{"compound": "amorphous InGaZnO4", "system": "Ga atom (bonded to 4 O; 3.46 Å from the defect) at an O vacancy holding one H (charge +1; as H on metal; the missing O was bonded to 1 Ga and 2 Zn; nearest metals Zn at 1.8 Å, Zn at 2.6 Å, Ga at 3.5 Å, Zn at 3.6 Å and Zn at 3.6 Å)", "method": "r²SCAN", "remark": "not checked against measurements; a learned potential made the glass; includes a lasting rearrangement of the glass; without the cell's charged background, about 0.2 eV higher per unit of positive charge; with the core hole its sign may differ", "initial-state Ga 1s core-level binding energy shift relative to the Ga average in the defect-free film [eV]": -0.36, "initial-state gallium 1s core-electron binding energy minus that of the same atom without the defect [eV]": -0.22}
{"compound": "reaction LuCl(g) → Lu(g) + Cl(g)", "method": "B2GP-PLYP-D3(BJ)//ωB97X-D3(BJ)", "remark": "not checked against measurements; includes a large, rough spin-orbit shift; an atom's spin-orbit lowering may be too small", "BDE at 0 K [eV]": 5.72}
{"compound": "HfZrO4 (hafnium zirconate)", "space_group": "P-1", "system": "nitrogen interstitial (N_i), ordered alloy", "method": "G0W0 from r²SCAN + r²SCAN relaxation energies", "remark": "a lower state may be missing; the host's gap may be too narrow; not converged with the cell's size; not checked against measurements", "E(2+/3+) - E_VBM [eV]": 0.86, "E(+/2+) - E_VBM [eV]": 1.79}
{"compound": "the reaction CCC* → C2* + C* on Ni/Si-terminated NiSi(111)", "method": "rev-vdW-DF2", "remark": "not checked against measurements; the surface itself rearranges", "reaction energy with each species adsorbed separately [eV]": 0.24}
{"compound": "free-standing α-PbO2-type (Pbcn) SnO2(110) slab with 4 cation layers", "system": "indices in the a, b, c = 4.7, 5.7, 5.2 Å setting, adsorbate-free", "method": "LDA on r²SCAN+rVV10 geometries", "remark": "not checked against measurements", "γ_surf (mean of both faces) [J m-2]": 1.53, "E − E_bulk(rutile, P42/mnm) [meV per cation]": 500.1, "bulk energy difference ΔE (parent crystal minus P42/mnm rutile) [meV per cation]": 36.8, "vacuum-level difference ΔE_vac between the two sides (absolute value) [eV]": 0.00}
{"compound": "clean monoclinic ZrO2(-111) substrate after H2S adsorption", "system": "coverage 0.75 per nm², reacted: split into SH (on Zr) and H (on O), 1 S-H bond opened", "method": "RPBE-D3//r²SCAN+rVV10", "remark": "not checked against measurements; other products may be lower", "reactive adsorption energy from the gas (negative if exothermic) [eV]": -1.15}
{"compound": "ionizing electron–MoF5(SH) collision in the gas phase that yields the MoF5 cation, a neutral SH fragment and 2 free electrons", "method": "r²SCAN-D4//ωB97X-D3(BJ)", "remark": "not checked against measurements", "thermochemical reaction threshold ΔE(0 K) [eV]": 11.34}
{"compound": "Si2N2O", "space_group": "Cmc21", "system": "O on N's site next to a vacancy of Si, charge 0, spin 1/2, about C1 symmetry", "method": "r²SCAN on HSE06 geometries", "total spin population on the N atoms [electrons]": 0.89, "total spin population on the O atoms [electrons]": 0.07, "total spin population on the Si atoms [electrons]": 0.04}